Simulation summary

Compound	System	Theory	Remark	E(0/-2) − E_V, with E_V of amorphous InGaZnO4 [eV]
oxygen interstitial near the heterointerface of an amorphous SiO2 film on amorphous InGaZnO4	4.7 Å into amorphous InGaZnO4 from interface 1, bonded to 1 Ga + 1 In + 1 O at charge +2 and to 2 Ga + 2 In at charge -2	HISS	one site in one model; includes a wider rearrangement of the stack; the defect moves or rebonds away from this site; not converged with the cell's size; the same calculation in HSE06 missed its lab check	2.50